Calculated properties

formula & symmetry & system & functional & remark & result \\
\hline
amorphous Ga-Zn oxide (Ga:Zn = 1:1) & - & O atom (bonded to 1 Ga and 3 Zn; 3.74 Å from the defect) at interstitial H (charge -1; as H on metal; nearest metals Zn at 1.6 Å, Zn at 1.8 Å, Ga at 3.1 Å, Ga at 3.1 Å and Zn at 3.3 Å) & r2SCAN meta-GGA & not checked against measurements; a learned potential made the glass; usually not the lowest form at this charge; without the cell's charged background, about 0.2 eV higher per unit of positive charge; with the core hole its sign may differ & initial-state O 1s core-level binding energy shift relative to the O average in the defect-free film -0.27 eV; initial-state O 1s core-level shift (CLS) from the same atom's binding energy in the pristine structure -0.18 eV \\
In-Ga-Zn oxide (amorphous, 2:1:2 metal atomic ratio) & - & O atom (bonded to 1 In, 1 Ga and 2 Zn; 2.49 Å from the defect) at an O vacancy (charge 0; the missing O was bonded to 2 In and 2 Ga; nearest metals In at 1.9 Å, Ga at 2.1 Å, Ga at 2.2 Å, In at 2.4 Å and Zn at 2.9 Å) & LAK on r2SCAN geometries & such values missed their lab check; a learned potential made the glass; it may ionize in a larger cell; the sign means little, as η is near 1 & C_Q (e²qQ/h) of ¹⁷O -2.36 MHz \\
p(2×2) asymmetric-dimer phase of bare Si(100) & - & band of the N-C stretch of CH3 bonded to N (mixed with the N-C stretch of CH2 bonded to C and N; rock of CH3 bonded to N; the higher in wavenumber of 2 such; one mode per cell) at the reacting site after the step Hf(NEtMe)4 → Hf(NEtMe)3* + NEtMe*, cell area 1.2 nm² & r2SCAN+rVV10 & the product may have lower forms & avg. bond length (stretching bonds) 1.447 Å; longitudinal interatomic force constant (Cartesian IFC) of the bond 20.7 eV/Å²; relative weight of the specified vibration in the band 41 % \\
(111) face of TiN with a full O adlayer, one-third H-capped, occupying the positions of the missing next N layer & - & surface O atom (bonded to 3 Ti, and to C of the adsorbate; 0.1 Å above the adsorbate-free surface's top heavy atom) beside reacted CF2 (turned into CHF2 (with H from the slab, on O)), 1.08 nm⁻² coverage & r2SCAN+rVV10 & an idealized termination; other products may be lower & minimum O–Ti bond length 2.18 Å; distance from O to its farthest bonded Ti neighbor 2.19 Å; bond length between surface O and adsorbate C 1.36 Å \\
the reaction BHOC(CH3)(CHC(CH3)(O))* → acac* + BH* on Ir(100) & - & acac: acetylacetonate & optB88-vdW//rev-vdW-DF2 & not checked against measurements & ΔE$_{rxn}$ (species adsorbed separately) -0.26 eV \\
gaseous Nb(OEt) & - & name: ethoxoniobium & G0W0@ωB97X-D3(BJ)//ωB97X-D3(BJ) & not checked against measurements & ionization energy of occupied level 13, counted from the highest, degenerate levels grouped 37.8 eV; ionization energy of occupied level 14, counted from the highest, degenerate levels grouped 39.2 eV \\
ZrSiO$_{4}$ & I4$_{1}$/amd, No. 141 & $\mathrm{La_{Zr}}$-$\mathrm{H_{i}}$ associate, charge +1, spin 1/2, about C1 symmetry, nucleus: Zr with 8 O at 2.06 to 2.30 Å, 2.22 Å from the atom with the most spin & HSE06 hybrid DFT & this charge is never the stable one & quadrupolar coupling constant of ⁹¹Zr -22.9 MHz; η$_{Q}$ 0.29; net spin within the atom's Voronoi cell -0.014 electrons; l = 0 projected spin population in the atom's PAW sphere -0.002 electrons; p-orbital spin population in the atom's PAW sphere -0.001 electrons; d-projected spin magnetization within the atom's PAW sphere -0.009 electrons \\
baddeleyite (ZrO$_{2}$) & - & $\mathrm{La_{Zr}}$-$\mathrm{V_{O}}$ associate, charge -1, on the O site with 3 Zr at 2.05 to 2.16 Å, atom: O with 2 Zr at 1.99 to 2.10 Å and 1 La at 2.25 Å, 2.3 Å from the defect & HSE06 ΔSCF on r2SCAN geometries & such values missed their lab check & O 1s BE shift referenced to the same crystallographic site in the pristine host -0.54 eV; O 1s core-level binding energy shift relative to the average over O sites in the perfect crystal -0.79 eV \\
In-Ga-Zn oxide (amorphous, 4:1:1 metal atomic ratio) & - & O atom (bonded to 1 In, 1 Ga and 1 Zn; 3.40 Å from the defect) at an O vacancy (charge 0; the missing O was bonded to 4 In; nearest metals In at 2.0 Å, In at 2.1 Å, In at 2.5 Å, In at 2.7 Å and Ga at 3.4 Å) & r2SCAN meta-GGA & not checked against measurements; a learned potential made the glass; with the core hole its sign may differ & initial-state O 1s core-level binding energy shift relative to the O average in the defect-free film -0.27 eV; initial-state O 1s core-level shift (CLS) from the same atom's binding energy in the pristine structure -0.11 eV \\
the product complex of the gas-phase protolysis Cu(dmap)2 + HI → Cu(dmap)I + Hdmap & - & doublet; Hdmap: 1-dimethylamino-2-propanol, dmap: 1-dimethylamino-2-propoxide & ωB97X-D3(BJ) & - & distance between the Cu and N atoms whose bond is broken in the reaction 2.10 Å; MBO of the Cu–N bond that breaks in the reaction 0.49; distance between the H and I atoms whose bond is broken in the reaction 2.65 Å; MBO of the H–I bond that breaks in the reaction 0.09; d(Cu–I) for the bond formed by the reaction 2.61 Å; Cu–I Mayer BO (bond made in the reaction) 0.77 \\
hafnon (HfSiO$_{4}$) & - & $\mathrm{Al_{Si}}$-$\mathrm{B_{Si}}$ associate, lowest-energy configuration for each charge state & HSE06 hybrid DFT & the pair may not be bound; not checked against measurements & defect relaxation volume in charge state -2 at E$_{F}$ = E$_{VBM}$ -0.7 Å³; relaxation volume for q = -2, E$_{F}$ at the CBM -8.5 Å³; strain derivative of the defect formation energy, dE_f/dε, for biaxial tension in the (001) plane, q = -2, E$_{F}$ at the VBM 42 meV/%; minimum ∂E$_{form}$/∂ε over orientations, uniaxial tension along [100] with lateral relaxation, charge state -2, Fermi level at E$_{v}$ 19 meV/%; strain coefficient of the formation energy (tension positive) for uniaxial loading along [100] with free lateral relaxation, most positive over orientations, charge -2, Fermi level at E$_{V}$ 21 meV/% \\
the aqueous cleavage of the In-P bond of In(OH)2(H2O)-PH2 (a cluster model of InP) by acid hydrolysis with H3O⁺ & - & 6 further explicit waters, etchant at 1 mol/L, hydrolysis & ωB97M-V/C-PCM//B3LYP-D4 & this method missed its lab check; the metal has fewer neighbors than in many solids, so may react far more easily than its film; the metal may hold too few waters; ωB97M-V's barriers on metals are below measured ones & Gibbs free energy barrier at 25 °C (largest rise from the reactants or any preceding minimum) 94.8 kJ/mol; log10(k$_{Eyring}$/s⁻¹) per bond at 25 °C with 1 mol/L etchant -3.8 \\